formula & case & method & remark & thermochemical threshold at 0 K [eV] \\
\hline
dissociative electron attachment to gas-phase CHF$_2$CN yielding F⁻ and CHFCN & parent molecule: difluoroacetonitrile & B2GP-PLYP-D3(BJ)//ωB97X-D3(BJ) & not checked against measurements & 1.14 \\
gas-phase dissociative electron attachment e⁻ + (CH2SiH2)2 → C2H7Si2 (SMILES [CH]1[SiH2]C[SiH2]1) + H⁻ & parent molecule: 1,3-disilacyclobutane & PBE0-D3(BJ)//ωB97X-D3(BJ) & not checked against measurements & 3.47 \\
ion-pair production in the gas phase (e + ZrCl$_4$ → ZrCl$_3$⁺ + Cl⁻ + e) & - & B2GP-PLYP-D3(BJ)//ωB97X-D3(BJ) & not checked against measurements & 9.25 \\
the gas-phase ion-pair formation e⁻ + SnH3(NCO) → SnH3⁺ + NCO⁻ + e⁻ & - & ωB97M-V//ωB97X-D3(BJ) & not checked against measurements & 7.95 \\
gas-phase dissociative electron attachment e⁻ + MoO2(Me-amd)2 → MoO(Me-amd)2⁻ + O & Me-amd: N,N'-dimethylacetamidinato & ωB97M-V//ωB97X-D3(BJ) & not checked against measurements & 5.46 \\
gas-phase dissociative attachment (e + In(O$_2$CH)$_3$ → O$_2$CH⁻ + In(O$_2$CH)$_2$) & - & r²SCAN-D4//ωB97X-D3(BJ) & not checked against measurements & 0.64 \\
gas-phase dissociative electron attachment e⁻ + WOCl4(NCMe) → WOCl3(NCMe)⁻ + Cl & NCMe: acetonitrile & ωB97M-V//ωB97X-D3(BJ) & not checked against measurements; a ground state's spin is unsure & 0.57 \\
the gas-phase dissociative electron attachment e⁻ + Ge(OH)(dmamp) → Ge(OH) + dmamp⁻ & dmamp: 1-dimethylamino-2-methyl-2-propoxo & ωB97M-V//ωB97X-D3(BJ) & not checked against measurements & 2.56 \\